Calculated properties

When substitutionally Se-doped InAlP2 (P-4m2, 3.12% of P sites, 6.8×10²⁰ cm⁻³) (ordered alloy supercell, periodic charge-neutral doping, pristine r2SCAN lattice constants, SOC not included) is calculated with TASK on r²SCAN geometries (remark: not checked against measurements), the energy of the conduction valley at 0.21 of the way from Γ to Z relative to the band edge in the undoped host is 0.108 eV, the doping-induced change in the separation from the CB minimum of the conduction valley at 0.21 along Γ→Z is 0.004 eV, the R electron valley energy relative to the conduction band bottom in the undoped host is 0.103 eV and the doping-induced change in the R conduction-valley energy relative to the CBM is -0.014 eV.